## amorphous form of InGaZnO4, Ga atom (bonded to 5 O; 3.56 Å from the defect) at an O vacancy holding two H (charge 0; as two H on metals; the missing O was bonded to 2 In and 1 Ga; nearest metals In at 2.0 Å, Ga at 2.0 Å, In at 2.9 Å, Ga at 3.6 Å and Ga at 3.9 Å)
LAK on r²SCAN geometries results
remark: such values missed their lab check; a learned potential made the glass; includes a lasting rearrangement of the glass; the sign means little, as η is near 1
NQCC C_Q for Ga-71: -20.5 MHz

## amorphous oxide with a metal composition of In:Ga:Zn = 2:1:2, Ga atom (bonded to 4 O; 2.69 Å from the defect) at interstitial H (charge -1; as a hydroxyl; nearest metals Zn at 2.5 Å, In at 2.7 Å, Ga at 2.7 Å, Ga at 2.9 Å and Ga at 3.0 Å)
LAK on r²SCAN geometries results
remark: such values missed their lab check; a learned potential made the glass; it may ionize in a larger cell; metals trap two of the electrons, and in HSE06 such forms are almost never as stable as charge +1; includes a lasting rearrangement of the glass
NQCC C_Q for Ga-71: -17.1 MHz

## amorphous In-Ga-Zn oxide (In:Ga:Zn = 2:2:1), Ga atom (bonded to 5 O; to 4 O without the defect; 3.45 Å from the defect) at interstitial H (charge -1; as a hydroxyl; nearest metals Ga at 2.5 Å, In at 2.7 Å, Ga at 3.2 Å, In at 3.2 Å and Ga at 3.5 Å)
HSE06 on r²SCAN geometries results
remark: such values missed their lab check; a learned potential made the glass; it may ionize in a larger cell; metals trap two of the electrons, and in HSE06 such forms are almost never as stable as charge +1; includes a lasting rearrangement of the glass
NQCC C_Q for Ga-71: -26.9 MHz

## amorphous oxide with a metal composition of In:Ga:Zn = 1:2:1, Ga atom (bonded to 4 O; 3.42 Å from the defect) at an O vacancy holding one H (charge +1; as H on metal; the missing O was bonded to 3 In and 1 Ga; nearest metals In at 1.9 Å, In at 2.5 Å, In at 2.6 Å, Ga at 2.7 Å and Zn at 3.0 Å)
HSE06 on r²SCAN geometries results
remark: such values missed their lab check; a learned potential made the glass; includes a lasting rearrangement of the glass; the sign means little, as η is near 1
NQCC C_Q for Ga-71: 12.4 MHz

## amorphous oxide with a metal composition of In:Ga:Zn = 1:3:2, Ga atom (bonded to 4 O; 3.70 Å from the defect) at an O vacancy (charge 0; the missing O was bonded to 1 In, 1 Ga and 2 Zn; nearest metals Ga at 1.5 Å, Zn at 1.5 Å, Zn at 2.3 Å, In at 2.7 Å and Ga at 3.4 Å)
HSE06 on r²SCAN geometries results
remark: such values missed their lab check; a learned potential made the glass
NQCC C_Q for Ga-71: -9.5 MHz

## amorphous Ga2O3, Ga atom (bonded to 5 O; 3.60 Å from the defect) at interstitial H (charge +1; as a hydroxyl; nearest metals Ga at 2.5 Å, Ga at 2.6 Å, Ga at 2.6 Å, Ga at 3.2 Å and Ga at 3.3 Å)
DFT (r2SCAN) results
remark: such values missed their lab check; a learned potential made the glass
NQCC C_Q for Ga-71: 20.6 MHz
ηQ: 0.08

## amorphous In-Ga-Zn oxide (In:Ga:Zn = 3:1:2), Ga atom (bonded to 5 O; 3.80 Å from the defect) at an O vacancy (charge +2; the missing O was bonded to 1 In, 1 Ga and 2 Zn; nearest metals Zn at 2.6 Å, Zn at 2.9 Å, Ga at 3.1 Å, In at 3.1 Å and In at 3.4 Å)
HSE06 on r²SCAN geometries results
remark: such values missed their lab check; a learned potential made the glass; includes a lasting rearrangement of the glass; the sign means little, as η is near 1
NQCC C_Q for Ga-71: -9.8 MHz

## a-GaZnO (Ga:Zn = 5:1), Ga atom (bonded to 4 O and 1 H; to 4 O without the defect; 1.99 Å from the defect) at interstitial H (charge -1; as H on metal; nearest metals Ga at 1.7 Å, Ga at 2.0 Å, Ga at 2.2 Å, Ga at 2.7 Å and Ga at 2.9 Å)
LAK on r²SCAN geometries results
remark: such values missed their lab check; a learned potential made the glass; usually not the lowest form at this charge; the sign means little, as η is near 1
NQCC C_Q for Ga-71: -13.7 MHz

## a-InGaO (In:Ga = 1:1), Ga atom (neighbours O at 1.89, 1.92, 1.96, 2.03 and 2.06 Å; nearest metal In at 3.09 Å; 2.54 Å from the defect) at interstitial H (charge +1; as a hydroxyl; nearest metals Ga at 2.5 Å, Ga at 2.7 Å, In at 2.7 Å, In at 2.7 Å and Ga at 2.8 Å)
LAK on r²SCAN geometries results
remark: such values missed their lab check; a learned potential made the glass
NQCC C_Q for Ga-71: -8.6 MHz
ηQ: 0.52